- BiZn3I3 [Pm]: vdW-DF3-opt1 (remark: doubtful: it includes the strain energy of another functional's geometry) energy of formation -0.49 eV per atom
- InPd4Sr [F-43m]: HSE06 energy of formation -0.62 eV per atom
- Ti3Si4C7 [R3m]: r²SCAN energy of formation -0.27 eV per atom
- InScFr2Cl6 [Fm-3m]: PBEsol energy of formation -1.87 eV per atom
- ordered VNi5As0.5P0.5 [I4/mmm]: HSE06 (remark: doubtful: it includes the strain energy of another functional's geometry) energy of formation -0.28 eV per atom
- SnTiHfS6 [Cm]: r²SCAN+D3(BJ) energy of formation -1.31 eV per atom
- ordered YSn1.5Si0.5 [C2221]: HSE06 energy of formation -0.38 eV per atom
- ordered Hf0.5Ti0.5As0.5P0.5 [P-6m2]: PBEsol energy of formation -1.22 eV per atom